First-principles data

Calculations on the S(Se) defect (site 1 of 2) in scandium monoselenide (P63/mmc) (1/16 substitution) with r²SCAN yield a substitution energy of -0.80 eV.

With PBEsol, we obtain for huntite-type Al3TmB4O12 a maximum site-projected spin moment of 1.825 μB.

With HSE06, we obtain for CeRuSn (C2/m) an electronic DOS in a window of about ±0.2 eV centered on the Fermi energy of 0.366 states/eV per atom.

With PBEsol, we obtain for a Sc5C(11-20) slab (R-3m) (film thickness 6.5 Å) a WF of 3.06 eV.

With LDA, we obtain for the As(Mo) defect (site 1 of 2) in molybdenum mononitride (P31c) (1/24 substitution) (remark: doubtful: it includes the strain energy of another functional's geometry) a substitution energy of 4.66 eV.

With PET-OMat-S (machine-learned potential), we obtain for an Al5Co(10-10) slab (P-3m1) (film thickness 12.1 Å) a surface energy γ of 0.97 J/m^2.

Calculations on In2NbHf5 (I4/mmm) with PBEsol yield an electronic DOS in a window of about ±0.2 eV centered on the Fermi energy of 0.899 states/eV per atom.

With HSE06, we obtain for a neutral Hf-on-Zr antisite in HfZrGe2 (R-3m) (28-atom cell) an electronic DOS in a window of about ±0.4 eV centered on the Fermi energy of 0.188 states/eV per atom.